First-principles data

- SrPtZn, slab model of the (10-10) surface, about 12 Å thick (on the ordered crystal's own axes): MS-B86bl electronic DOS in a window of about ±0.2 eV centered on the Fermi energy 0.295 states/eV per atom
- hexagonal UPdIn(10-10) surface [P-62m, no. 189], 12.4 Å film: PBEsol electronic DOS in a window of about ±0.2 eV centered on the Fermi energy 2.314 states/eV per atom, spin polarization near the Fermi level 71.94 %, largest local magnetic moment (spin contribution) 2.360 μB
- monoclinic La6GeSe5(010) surface [C2/m, no. 12], 6.4 Å film: PBEsol electronic DOS in a window of about ±0.2 eV centered on the Fermi energy 0.424 states/eV per atom
- YHfIr2 [P4/mmm]: WC electronic DOS in a window of about ±0.2 eV centered on the Fermi energy 0.638 states/eV per atom, mean Fermi speed 3.689 10⁵ m/s
- ZrIrSi, slab model of the (100) surface, about 13 Å thick, with Ge for the outermost Si: PBEsol electronic DOS in a window of about ±0.2 eV centered on the Fermi energy 0.672 states/eV per atom
- monoclinic La8Al2Ge(010) surface [C2/m, no. 12], 7.8 Å film: HSE06 electronic DOS in a window of about ±0.2 eV centered on the Fermi energy 0.862 states/eV per atom
- trigonal Y2C(11-20) surface [P-3m1, no. 164], 5.3 Å film: PBEsol electronic DOS in a window of about ±0.2 eV centered on the Fermi energy 0.931 states/eV per atom
- tetragonal CaRhP [I4_1md, no. 109]: MVS electronic DOS in a window of about ±0.2 eV centered on the Fermi energy 0.433 states/eV per atom
- orthorhombic Co3Si(010) surface [Cmcm, no. 63], 7.3 Å film: HSE06 (remark: doubtful: the cells may be in different spin or electronic states, so their differences needn't come from the stated change) electronic DOS in a window of about ±0.2 eV centered on the Fermi energy 0.162 states/eV per atom, spin polarization near the Fermi level 49.61 %, largest local magnetic moment (spin contribution) 1.879 μB
- hexagonal Ca6AuSb2(10-10) surface [P-62m, no. 189], 14.2 Å film: r2SCAN (remark: doubtful: the k-mesh, or the interpolation on it, may be too coarse) electronic DOS in a window of about ±0.2 eV centered on the Fermi energy 0.303 states/eV per atom
- Co2PtNi3 [Amm2], (010) surface, 6.4 Å film: optPBE-vdW (remark: doubtful) electronic DOS in a window of about ±0.2 eV centered on the Fermi energy 1.296 states/eV per atom
- tetragonal Zr4AuGe(101) surface [P4/mcc, no. 124], 8.4 Å film: HSEsol electronic DOS in a window of about ±0.2 eV centered on the Fermi energy 0.666 states/eV per atom